Simulation summary

Compound; Symmetry; System; Functional; Result; observed
cristobalite-like GeSe2; #122; -; HSE06@PBE; computed energy gap 2.04 eV; GeSe2 (amorphous): optical gap 2.25 eV
L10 PtNi; P4/mmm; at 4 GPa; AM05; min. optical phonon freq. at Γ (imag. as negative) 190.2 1/cm; -
BaIr2P2 (barium iridium phosphide); #139; -; PBEsol; computed energy gap 0.00 eV; -
1T-SnSe2; P-3m1; -; GW (G0W0@PBE); computed lowest direct bandgap 1.350 eV; smallest direct gap 1.62 eV (CdI2 type, single crystal, 300 K, forbidden direct transitions, optical absorption edge)